rhombohedral Al4GaAs4Sb (#160), neutral native gallium interstitial, 40-atom cell, chemical potentials of the pure elements by LDA (remark: doubtful: it includes the strain energy of another functional's geometry) -> formation enthalpy 2.00 eV
tetragonal AlBN2 (#115), neutral aluminum vacancy, 32-atom cell, chemical potentials of the pure elements by SCAN (remark: doubtful: it includes the strain energy of another functional's geometry) -> formation enthalpy 6.95 eV
rhombohedral Al2InScO6 (#146), neutral interstitial fluorine atom, 40-atom cell, chemical potentials of the pure elements by SevenNet-0 (machine-learned potential) -> formation enthalpy 1.17 eV
rhombohedral Si3Ge3N8 (#146), neutral germanium vacancy, 28-atom cell, chemical potentials of the pure elements by PBE+D3 (remark: doubtful: it includes the strain energy of another functional's geometry) -> formation enthalpy 7.78 eV
CaCdSn (P31m), neutral Sn vacancy (next to 6 Ca and 3 Cd), 27-atom cell, from the pure elements by PET-MAD-S 1.6 (machine-learned potential) -> formation enthalpy 1.93 eV
W4MoN5 (P-6m2), neutral W vacancy (site 1 of 2), 40-atom cell, from the pure elements by PBE -> formation enthalpy -2.73 eV
L12 Au3Pt, neutral gold antisite on the platinum site, 32-atom simulation cell, Pt-rich chemical potentials by PET-OMAD-S (machine-learned potential) -> formation enthalpy -0.20 eV
PtSe2, neutral platinum antisite on the selenium site in a sheet, 36-atom simulation cell, Se-rich chemical potentials by PET-MAD-S 1.6 (machine-learned potential) -> formation enthalpy 3.78 eV